α-cristobalite SiO2(101) with 4.9 single silanols per nm², band of the antisymmetric C-H stretch of CH2 bonded to C and Zn (one mode per cell) at the reacting site after the step O-SiMe3* + ZnEt2 → O-ZnEt* + SiMe3Et (earlier: SiMe3(NMe2) binds at O-H and loses NMe2 as HNMe2), 1.6 nm² cell | PBEsol (remark: the product may have lower forms) | mean length of the stretching bonds 1.107 Å